Calculated properties

Crystal, Case, Method, Remark, Result
amorphous In-Ga-O with In:Ga = 3:1, "In atom (bonded to 5 O and 1 H; to 6 O without the defect; 2.22 Å from the defect) at an O vacancy holding two H (charge +2; as one H on metal and a hydroxyl; the missing O was bonded to 4 In; nearest metals In at 2.2 Å, In at 2.2 Å, In at 2.2 Å, In at 2.7 Å and In at 3.8 Å)", LAK on r2SCAN geometries, "such values missed their lab check, which had only other elements; a learned potential made the glass; the sign means little, as η is near 1", ¹¹⁵In NMR quadrupolar coupling parameter C_Q 141 MHz
amorphous In-Ga-O with In:Ga = 1:2, "In atom (bonded to 5 O; 3.60 Å from the defect) at an O vacancy holding one H (charge +1; as H on metal; the missing O was bonded to 3 Ga; nearest metals Ga at 1.7 Å, Ga at 1.9 Å, Ga at 2.2 Å, In at 3.2 Å and Ga at 3.7 Å)", r2SCAN, "such values missed their lab check, which had only other elements; a learned potential made the glass; includes a lasting rearrangement of the glass", ¹¹⁵In NMR quadrupolar coupling parameter C_Q 304 MHz; η_Q 0.80
amorphous In-Zn-O with In:Zn = 5:1, "In atom (bonded to 6 O at 2.03 to 2.35 Å), quenched sample no. 6, free of defects", HSE06 on r2SCAN geometries, "such values missed their lab check, which had only other elements; a learned potential made the glass", ¹¹⁵In NMR quadrupolar coupling parameter C_Q -265 MHz
amorphous In-Ga-Zn oxide (In:Ga:Zn = 3:2:1), "In atom (bonded to 5 O at 2.02 to 2.44 Å), defect-free, quenched sample 4", HSE06 on r2SCAN geometries, "such values missed their lab check, which had only other elements; a learned potential made the glass", ¹¹⁵In NMR quadrupolar coupling parameter C_Q -141 MHz
amorphous In-Zn-O with In:Zn = 2:1, "In atom (bonded to 5 O; 2.87 Å from the defect) at interstitial H (charge +1; as a hydroxyl; nearest metals Zn at 2.4 Å, Zn at 2.6 Å, In at 2.7 Å, In at 2.9 Å and In at 2.9 Å)", LAK on r2SCAN geometries, "such values missed their lab check, which had only other elements; a learned potential made the glass", ¹¹⁵In NMR quadrupolar coupling parameter C_Q -101 MHz